{"compound": "ScHfP2", "space_group": "R-3m", "system": "(10-10) surface, 6.4 Å film", "method": "MS0", "remark": "doubtful: it includes the strain energy of another functional's geometry", "surface energy per unit area [J m⁻²]": 2.07}
{"compound": "Te2 Ti6 Zn1", "space_group": "P6̄2m, no. 189", "system": "(101̄0) surface, 18.3 Å film", "method": "optB86b-vdW", "remark": "doubtful: it includes the strain energy of another functional's geometry", "surface energy per unit area [J m⁻²]": 1.50}
{"compound": "In1 Ti2", "space_group": "Cmcm, no. 63", "system": "(001) surface, 12.0 Å film", "method": "r2SCAN", "surface energy per unit area [J m⁻²]": 1.79}
{"compound": "Pd6Ge2As", "space_group": "P-62m", "system": "(10-10) surface, 11.9 Å film", "method": "r2SCAN", "surface energy per unit area [J m⁻²]": 1.37}
{"compound": "ceria (ceric oxide)", "space_group": "Fm3̄m, no. 225", "system": "(111) surface, 15.6 Å film", "method": "r2SCAN", "surface energy per unit area [J m⁻²]": 0.86, "measured": "CeO2 (Fm-3m): mean surface energy 1.16 J/m² (surface enthalpy, anhydrous surface, averaged over facets, calorimetry on nanoparticles)"}
{"compound": "monoclinic germanium(IV) oxide", "system": "(001) surface, 4.4 Å film", "method": "PET-OMAD-S (machine-learned potential)", "surface energy per unit area [J m⁻²]": 1.51}
{"compound": "As2 Pt1 Rb4", "space_group": "R3̄m, no. 166", "system": "(112̄0) surface, 5.8 Å film", "method": "PET-OMat-S (machine-learned potential)", "surface energy per unit area [J m⁻²]": 0.16}
{"compound": "As2 Pd3", "space_group": "Ibam, no. 72", "system": "(010) surface, 10.2 Å film", "method": "PBEsol", "surface energy per unit area [J m⁻²]": 0.80}
{"compound": "Co1 Fe6 Ni1 Pt2", "space_group": "P4mm, no. 99", "system": "(110) surface, 3.8 Å film", "method": "SevenNet-l3i5 (machine-learned potential)", "surface energy per unit area [J m⁻²]": 1.39}
{"compound": "CrPdP", "space_group": "P-62m", "system": "(10-10) surface, 10.9 Å film", "method": "SevenNet-0 (machine-learned potential)", "surface energy per unit area [J m⁻²]": 0.94}
{"compound": "aluminum(III) oxide (Al₂O₃)", "space_group": "P6₃/mmc, no. 194", "system": "(101̄0) surface, 7.8 Å film", "method": "r2SCAN", "surface energy per unit area [J m⁻²]": 1.61, "measured": "Al2O3 (phase not stated): mean surface energy 0.905 J/m² (face)"}
{"compound": "Ag3 In1 Zn3", "space_group": "P6₃/m, no. 176", "system": "(0001) surface, 11.6 Å film", "method": "r2SCAN", "surface energy per unit area [J m⁻²]": 0.74}
{"compound": "In1 Pt2 Sc3", "space_group": "P4/mmm, no. 123", "system": "(101) surface, 6.3 Å film", "method": "r2SCAN+SOC", "remark": "doubtful: it includes the strain energy of another functional's geometry", "surface energy per unit area [J m⁻²]": 1.54}
{"compound": "Cs2 Pb1 S4 Zn2", "space_group": "C2/m, no. 12", "system": "(010) surface, 8.1 Å film", "method": "PBEsol+D3(BJ)", "remark": "doubtful: it includes the strain energy of another functional's geometry", "surface energy per unit area [J m⁻²]": 0.64}
{"compound": "calcium triphosphide (CaP₃)", "space_group": "C2/m, no. 12", "system": "(110) surface, 10.6 Å film", "method": "r2SCAN", "surface energy per unit area [J m⁻²]": 0.92}
{"compound": "distrontium stannate (Sr₂SnO₄)", "space_group": "Cmce, no. 64", "system": "(110) surface, 10.4 Å film", "method": "r2SCAN+D3(BJ)", "surface energy per unit area [J m⁻²]": 1.54}
{"compound": "potassium hexahydridosilicate (K₂SiH₆)", "space_group": "P3̄m1, no. 164", "system": "(112̄0) surface, 5.3 Å film", "method": "LDA", "remark": "doubtful: it includes the strain energy of another functional's geometry", "surface energy per unit area [J m⁻²]": 0.46}
{"compound": "NaO", "space_group": "P63/mmc", "system": "(11-20) surface, 9.2 Å film", "method": "MACE-MPA-0 (machine-learned potential)", "surface energy per unit area [J m⁻²]": 0.70}
{"compound": "Pd2Au8Al", "space_group": "C2/m", "system": "(100) surface, 20.7 Å film", "method": "PBEsol", "surface energy per unit area [J m⁻²]": 1.46}
{"compound": "Au2 Pd5 Zn2", "space_group": "C2/m, no. 12", "system": "(100) surface, 11.2 Å film", "method": "HSE06", "remark": "doubtful: it includes the strain energy of another functional's geometry", "surface energy per unit area [J m⁻²]": 1.33}
{"compound": "Al1 Ga1 N4 Sc2", "space_group": "C2/m, no. 12", "system": "(010) surface, 7.7 Å film", "method": "HSE06", "surface energy per unit area [J m⁻²]": 2.68}
{"compound": "In2 Mg1 P2", "space_group": "P6₃/mmc, no. 194", "system": "(101̄0) surface, 6.8 Å film", "method": "HSE06", "remark": "doubtful: it includes the strain energy of another functional's geometry", "surface energy per unit area [J m⁻²]": 1.19}
{"compound": "Ca1 Mn1 Sb2", "space_group": "P4/nmm, no. 129", "system": "(100) surface, 4.3 Å film", "method": "CHGNet 0.3.0 (machine-learned potential)", "remark": "not the ground state", "surface energy per unit area [J m⁻²]": 0.51}
{"compound": "Co2 Sn1 Zr2", "space_group": "P4/mbm, no. 127", "system": "(100) surface, 3.5 Å film", "method": "PET-OMat-S (machine-learned potential)", "surface energy per unit area [J m⁻²]": 1.54}